HSE06 ΔSCF on r2SCAN+rVV10 geometries gives a surface Hf atom (bonded to 5 O and N, and to O of the adsorbate; 1.2 Å below the adsorbate-free surface's top heavy atom) beside adsorbed atomic O on aminated m-HfO$_{2}$(001) (3.8 μ-NH$_{2}$ nm⁻², 3.8 μ-OH nm⁻²) (adsorption density 0.95 nm⁻²) (remark: its lab check passed, but had no case like this; the surface is metastable, as it has a lower form; at best metastable, as a reacted form is lower; a bond of the surface opens; less sure for a transition metal in a compound) a ΔBE(Hf 4f7/2) vs. the substrate peak of -0.35 eV.
r2SCAN+rVV10 gives rock salt Zn0.67Mg0.33O with Si on 4.17% of the cation sites and compensating vacancies on 4.17% of the cation sites (stress-free, one quasi-random Zn28Mg16Si2O48 cell) a mean net Bader charge of Zn of 1.33 e, a mean net Bader charge of Mg of 1.75 e, a mean net Bader charge of Si of 3.29 e and a mean net Bader charge of O of -1.49 e.
rev-vdW-DF2 predicts that CH$_{3}$OH* → CH$_{3}$O* + H* on Mo(321) already carrying 1.2 × 10¹⁴ C$_{6}$H$_{6}$/cm² (in-plane cell area 1.67 nm²) has an O-H bond length in the transition state (breaking bond) of 1.29 Å, a modulus of the imaginary harmonic frequency of the transition structure on a rigid slab of 1375 1/cm, a net Bader charge on the adsorbate in the activated complex of -0.44 e and a zero-point energy contribution to the forward activation barrier of -0.20 eV.
r2SCAN+rVV10//rev-vdW-DF2 gives the reaction Al(N(CH3)2)3* → Al(N(CH3)2)2* + N(CH3)2* on Al/Cu-terminated η2-CuAl(001) (axes b < c < a) (remark: the same calculation in rev-vdW-DF2 missed its lab check) a forward activation barrier from the adsorbed reactant of 1.09 eV and a transition-state level on the energy profile, with the gas-phase reactant as zero of -2.20 eV.
r2SCAN+rVV10 predicts that the band of the antisymmetric stretch of H bonded to Ge and Si (one mode per cell) at the reacting site after the step Ge2H6(g) → Ge2H5* + H* (at neighbouring atoms of two dimers in one row (bare Si and bare Ge)) on pristine Si(001)(2×1) (in-plane cell area of 2.4 nm²) (remark: the product may have lower forms) has a harmonic vibrational wavenumber ν̃ of 1591 1/cm and a harmonic band position after H → D exchange of 1128 1/cm.
r2SCAN+rVV10 predicts that a single Al atom adsorbed at a close-packed step of Ag(100) (remark: this method missed its lab check on metal adatoms) has an adsorption energy at the base of the step, with respect to an isolated atom (negative means binding) of -3.589 eV.
one-shot HSE06 on r2SCAN+rVV10 orbitals and geometries gives a free-standing (001) film of 6 cation layers cut from antipolar orthorhombic (Pbca) Hf0.5Zr0.5O2 (indexed on a 10.0 × 5.2 × 5.1 Å cell, Hf and Zr in alternate planes, bare, doped with 2 Gd for Hf and 1 O vacancy per 53 Å² cell, dopants in the middle layers) (remark: not checked against measurements; the doped film is only metastable; includes a rearrangement of a face) a doping reaction energy (reactant: bixbyite Gd$_{2}$O$_{3}$, by-product: monoclinic HfO$_{2}$) of 0.219 eV per Gd.
rev-vdW-DF2 predicts that Rh(CH2CHCHCH2)Cp adsorbed on Rh(111) precovered with 7.6 CO per nm² (in-plane cell area 1.57 nm²) has a nearest-neighbour distance from adsorbate Rh to surface Rh of 2.59 Å, a d$_{min}$(C–Rh), adsorbate C to surface Rh of 2.13 Å, a longest Rh-C bond length in the adsorbate of 2.52 Å, a length of the longest C-C bond within the adsorbed species of 1.49 Å and a Rh–H bond distance in the adsorbate of 1.93 Å.
HSE06 predicts that a Ta substitutional on Al in α-alumina (charge -3, spin 1/2, about C1 symmetry, nucleus: Al with 3 O at 1.83 to 1.93 Å, 2.54 Å from the atom with the most spin) (remark: this charge is never the stable one) has a ²⁷Al C$_{Q}$ of 11.3 MHz, a nuclear quadrupole coupling asymmetry η of 0.20, a Voronoi atomic spin population ρ of -0.001 electrons, a s contribution to the site's PAW-sphere spin magnetisation of -0.002 electrons and an atomic p spin population ρ$_{p}$ (PAW sphere) of -0.002 electrons.
r2SCAN on HSE06 geometries predicts that a B substitutional on Si paired with a P substitutional on Si in sinoite (disilicon dinitride oxide) (charge +1, spin 1/2, about C1 symmetry, nucleus: O with 1 B at 1.43 Å and 1 Si at 1.62 Å, 2.47 Å from the atom with the most spin) (remark: not fully relaxed; in a test radical the isotropic part was over 25% off the all-electron value) has an isotropic part of the ¹⁷O hyperfine tensor of -9.92 MHz and a ¹⁷O dipolar hyperfine coupling T (A∥ = a$_{iso}$ + 2T) of -10.9 MHz.
binary-encounter-Bethe (BEB) theory on G0W0 levels//ωB97X-D3(BJ) predicts that gaseous LaI2(OH) (name: hydroxodiiodolanthanum) (remark: not checked against measurements) has a peak value of the total electron ionisation cross-section Q$_{ion}$ of 19.3 Å² and an energy of the electron-impact ionisation cross-section maximum of 57 eV.
r2SCAN+rVV10 gives the reaction Te-O + H2O → Te-OH + H-O of one molecule with one Te-O bond in a-TeO$_{2}$ (for one 2.11 Å Te–O bond chosen for its low-energy transition state, attacked Te coordinated by 4 O, leaving O by 2 Te, Te–O–Te angle 125°) (remark: barely checked against measurements; a learned potential made the glass; other bonds change too; probably about 0.2 eV too low, to judge by coupled cluster on molecules) a saddle-point energy (isolated molecule + pristine glass taken as zero) of 0.06 eV and an energy barrier relative to the most stable pre-reaction complex at the bond of 0.60 eV.
HSE06-D3(BJ)//r2SCAN+rVV10 predicts that the reaction PH3(g) + Cl* → PH2* + HCl(g) (exchange with a surface group; the molecule's H atom bonds to the surface group's Cl atom, and the rest of the molecule stays on the surface) at a surface Ga atom on otherwise bare GaAs(110) (next to an H-covered As atom, in-plane cell area 1.35 nm²) (remark: not checked against measurements; a lower path may exist; the barrier may be largely the molecule's release from another site) has an energy barrier measured from the adsorbed state of 1.73 eV, a relative energy of the transition state (zero = separated reactants) of 0.53 eV, an E$_{a}$,rev (from adsorbed products) of 0.02 eV and an overall activation energy, largest rise from any state to a later one, with desorption included of 2.14 eV.
HSE06 on r2SCAN geometries gives an O atom (bonded to 1 In, 1 Ga and 2 Zn; 3.22 Å from the defect) at an O vacancy holding one H (charge -1; as H on metal; the missing O was bonded to 1 In and 3 Zn; nearest metals Zn at 1.7 Å, Zn at 1.9 Å, Zn at 2.0 Å, In at 2.4 Å and Zn at 3.6 Å) in non-crystalline In–Ga–Zn oxide with [In]:[Ga]:[Zn] = 1:1:4 (remark: such values missed their lab check; a learned potential made the glass; it may ionize in a larger cell; metals trap two of the electrons, and in HSE06 such forms are almost never as stable as charge +1; includes a lasting rearrangement of the glass) a ¹⁷O quadrupolar coupling constant C_Q of 3.03 MHz.
HSE06 gives Ga substituting for Hf near the a-HfO$_{2}$/a-In$_{3}$GaZn$_{2}$O$_{8}$ interface (a-HfO$_{2}$ side, 5.8 Å from interface 2, site with 6 O nearest neighbors) (remark: one site in one model; involves a charge at which the stack's own anions bond to each other; this method missed its lab check) an effective electron correlation energy, U_eff, of the defect in charge state 0 of -0.70 eV.
RPBE at r2SCAN's lattice gives S on O's site in monoclinic ZrO2 (P21/c) (charge 0, at a 3-fold site of O, C1 symmetry, atom: the defect's S, with 4 Zr and 7 O as neighbours) an ω$_{E}$ (stiffest axis, all other atoms clamped) of 473 1/cm.
r2SCAN on r2SCAN+rVV10 geometries gives one triplet O2 molecule in non-crystalline SiOₓ of composition x = 1.5 (Si$_{44}$O$_{66}$ cell) (most stable site in a single supercell, center 2.83 Å from the nearest unperturbed host atom, shortest guest–host distance d(O–O) = 2.88 Å) (remark: not checked against measurements; the glass is a bond-switching model; the search can miss sites where the gas takes an electron or reacts) an insertion energy (from the gas phase, negative when bound) of -0.07 eV.
harmonic transition-state theory on rev-vdW-DF2 gives the reaction Ru(dmbd)(CO)3* → Ru(CO)3* + dmbd* on Al-terminated RuAl(100) precovered with 14.9 Al per nm² (1.61 nm² cell, dmbd: 2,3-dimethylbutadiene) (remark: this method missed its lab check on clean surfaces' barriers; the surface itself rearranges; an adsorbed state may be short-lived; the barrier may be far too high, as the path may not begin at the reactant's lowest pose; the layer is metastable; only an estimate, as no saddle converged; may be too fast, as any rise to the separated fragments isn't counted; further bonds break past the saddle) a log10(k$_{1}$/s⁻¹), forward step, T = 200 °C of -0.5, a log10(k$_{1}$/s⁻¹), forward step, T = 300 °C of 2.1 and a log10(k$_{1}$/s⁻¹), forward step, T = 400 °C of 4.0.
HISS predicts that substitutional B on the Si site near the interface of nitrided SiO$_{2}$ on 4H-SiC(11$\bar{2}$0) (1.9 Å from interface 1, 4H-SiC side) (remark: one site in one model; shallow levels aren't counted) has an equilibrium defect charge at E$_{F}$ − E$_{V}$ = 0, referenced to the 4H-SiC valence band of 1 e and a stable charge q for a Fermi energy at the 4H-SiC conduction-band edge of -1 e.
r2SCAN+rVV10 + harmonic transition-state theory on rescaled rev-vdW-DF2 geometries and vibrations predicts that outward H diffusion at the (0001) surface of ferromagnetic Co (14.7 H atoms per nm² adsorbed (7 per cell), weakest-bound atom only, from its most stable site no deeper than 2.15 Å to the most stable adsorption site, remaining H left on the surface, over-the-barrier only) (remark: not checked against measurements; the saddle leads to a state with another adatom moved) has a log₁₀(k/s⁻¹) at 200 °C of 9.6, a log₁₀(k/s⁻¹) at 300 °C of 10.2 and a log₁₀(k/s⁻¹) at 400 °C of 10.6.
rev-vdW-DF2 predicts that SiH3SiH2SiH2 adsorbed on Ni-terminated δ-Ni2Si(100) (axes b < a < c) precovered with 5.7 Cl per nm² (1.05 nm² cell) (remark: this method missed its lab check on clean surfaces; an adsorbate has partly split) has an E$_{form}$ using SiH$_{4}$ gas and H$_{2}$ gas as references of -1.64 eV and a coverage-induced change in adsorption energy from the clean surface (positive if weaker) of 2.10 eV.
LAK on r2SCAN geometries predicts that CdTe (F-43m) with N on 3.12% of the Te sites (4.5×10²⁰ cm⁻³) (periodic array of neutral dopants, at the undoped r2SCAN+rVV10 lattice, no spin-orbit coupling) (remark: not checked against measurements) has an E$_{V}$(doped) − E$_{V}$(undoped) with the host cores aligned of 0.007 eV, a Bloch spectral weight of the VB edge of 95 %, a N character of the VBM of 2.3 %, a shift of the conduction band minimum on doping, referenced to the host atomic cores of -0.232 eV, a Bloch character retained by the conduction band edge of 84 % and a N character at the bottom of the conduction band of 2.9 %.
HSE06 gives a vacancy of Y in cubic Y2O3 (Ia-3) (on the Y site with 6 O neighbours at a mean 2.28 Å, net spin 1 μB at charge -2 and 0 μB at charge -3) (remark: one charge is never the lowest (negative U)) a configuration-coordinate difference ΔQ between the q = -2 and q = -3 equilibrium geometries of 2.67 amu^½ Å and a maximum displacement of any atom between the q = -2 and q = -3 geometries of 0.16 Å.
rev-vdW-DF2 gives the reaction CH3OH* → CH3* + OH* on Ru(10-15) precovered with 1.2 dmpd per nm² (1.69 nm² cell, dmpd: 2,4-dimethylpentadienyl) (remark: not checked against measurements) a reaction energy relative to isolated adsorbed species, without coadsorbate interactions of -1.18 eV.
PBEsol gives diffusion of the interstitial H along the coincidence interface of C54 TiSi2(001) with Ta-terminated WC-type TaN(0001) (4.2° twist, 7:19 matching of 2D unit cells, -1.2% and -1.8% strain on the TaN side, axes a, b, c in order of increasing length) (remark: the same calculation in r2SCAN missed its lab check; an idealized interface; not relaxed in its magnetic state) an E$_{segr}$ vs the same defect in bulk TiSi$_{2}$ (<0 = bound) of -0.66 eV.
r2SCAN gives one additional F atom incorporated in an amorphous Ta$_{50}$C$_{25}$N$_{25}$ matrix (averaged over cells, highest saddle of the easiest percolating path) (remark: a learned potential made the glass) a closest host-atom distance from F of 2.08 Å and a number of nearest neighbors of F of 5.
harmonic transition-state theory on rev-vdW-DF2 gives the loss of one H atom from adsorbed Pt(CH$_{2}$CHCH$_{2}$) to the Pt(111) surface, leaving Pt(CH$_{2}$CCH$_{2}$)* and H* (remark: this method missed its lab check on barriers) a log10(k$_{1}$/s⁻¹), forward step, T = 200 °C of 2.8, a log10(k$_{1}$/s⁻¹), forward step, T = 300 °C of 4.6, a log10(k$_{1}$/s⁻¹), forward step, T = 400 °C of 5.8 and a log10(k$_{rev}$/s⁻¹) at 300 °C, per site at unit coverages of 5.7.
r2SCAN predicts that a Ga atom (bonded to 4 O; 3.36 Å from the defect) at an O vacancy holding one H (charge +1; as H on metal; the missing O was bonded to 2 Ga and 1 Zn; nearest metals Ga at 2.1 Å, Zn at 2.4 Å, Ga at 2.5 Å, Ga at 2.6 Å and Zn at 3.2 Å) in gallium zinc oxide (amorphous, 2 Ga per 1 Zn) (remark: not checked against measurements; a learned potential made the glass; without the cell's charged background, about 0.2 eV higher per unit of positive charge; with the core hole its sign may differ) has a ΔE$_{B}$(Ga 1s, initial state) with respect to the pristine-film Ga average of 0.20 eV and an initial-state ΔBE(Ga 1s) vs. the same atom without the defect of -0.01 eV.
LDA predicts that Al,Sc-codoped polar orthorhombic (Pca2_1) Hf$_{0.5}$Zr$_{0.5}$O$_{2}$ with Al on 3.12% and Sc on 3.12% of the cation sites and compensating vacancies on 1.56% of the O sites (at zero stress, one Hf$_{15}$Zr$_{15}$AlScO$_{63}$ SQS realization, spatially uniform switching, roles of polar and spacer layers exchanged) (remark: not checked against measurements) has a reaction energy of polarization switching, E$_{final}$ − E$_{initial}$, without dopant rearrangement of 21.6 meV per formula unit and a switched charge density along c divided by two (P$_{s}$) of 49.8 μC cm⁻².
ωB97X-D3(BJ) gives the transition state of the gas-phase protolysis Al(CH3CH(CH3)O)(CH3)2 + CH3OH → Al(CH3O)(CH3)2 + CH3CH(CH3)OH (singlet path) an imaginary-mode wavenumber (magnitude) of 1008 1/cm and a total Hirshfeld charge of the reactant 1 fragment of -0.03 e.
r2SCAN predicts that a free-standing 3.96 nm thick (010) film of ZrSi2 (Cmcm) (26 atomic layers, both faces Si-terminated and cut 2.14 Å above the next Zr layer, 300 K, current along [001], by projection on atomic spheres) has a ballistic conductance projected onto layer 1 from the top (Si), normalised to the total of 10.0 %, a ballistic conductance projected onto layer 2 from the top (Zr), normalised to the total of 8.9 %, a ballistic conductance projected onto layer 3 from the top (Si), normalised to the total of 1.4 %, a ballistic conductance projected onto layer 4 from the top (Si), normalised to the total of 1.1 %, a ballistic conductance projected onto layer 5 from the top (Zr), normalised to the total of 4.9 % and a ballistic conductance projected onto layer 6 from the top (Si), normalised to the total of 1.8 %.
PBEsol ΔSCF on r2SCAN+rVV10 geometries predicts that a Si atom (bonded to 2 H and 2 Cl) of intact adsorbed SiH2Cl2 on bare TiO$_{2}$ anatase (101) surface (adsorption density 0.86 nm⁻²) (remark: not checked against measurements; at best metastable, as a reacted form is lower) has a Si 2p3/2 binding energy shift with respect to Si bound to 2 H and 2 Cl atoms in gaseous SiH$_{2}$Cl$_{2}$ of -0.55 eV.